Simulation summary

compound & space group & system & theory & distance from the Sn atom to its nearest neighbour, Al (charge -1) [Å] & displacement of the Sn atom from the lattice site (charge -1) [Å] \\
\hline
Al$_{3}$GaP$_{4}$ & P$\bar{4}$3m, no. 215 & Sn incorporated on the P sublattice, an ordered alloy & HSE06 & 2.52 & 0.04 \\